DFT results

According to PBEsol on HSE06 geometries, Ga on Si's site next to S on C's site in 4H-SiC [P63mc] (4H polytype, charge 0, spin 1/2, on the hexagonal site of C and the hexagonal site of Si, about C1 symmetry, nucleus: C with 4 Si at 1.88 to 1.89 Å, 3.56 Å from the atom with the most spin) (remark: may not be the lowest state of this charge; the cell is far too small for this state; sensitive to the k-mesh) has a ¹³C isotropic hyperfine parameter a$_{iso}$ of 33.1 MHz, a dipolar ¹³C hyperfine coupling constant T (A∥ = a$_{iso}$ + 2T) of -0.14 MHz and a spin-up minus spin-down electron count in the atom's Voronoi cell of 0.007 electrons.

According to DFT-HSE06, Au on C's site in C [Fd-3m] (charge -2, spin 1/2, about Cs symmetry, nucleus: C with 3 C at 1.47 to 1.50 Å and 1 Au at 1.91 Å, 3.07 Å from the atom with the most spin, mean of 2 alike) has a ¹³C isotropic hyperfine parameter a$_{iso}$ of 4.06 MHz, a dipolar ¹³C hyperfine coupling constant T (A∥ = a$_{iso}$ + 2T) of 6.95 MHz, a spin-up minus spin-down electron count in the atom's Voronoi cell of 0.054 electrons, an atomic s spin population ρ$_{s}$ (PAW sphere) of 0.002 electrons and a p contribution to the site's PAW-sphere spin magnetisation of 0.034 electrons.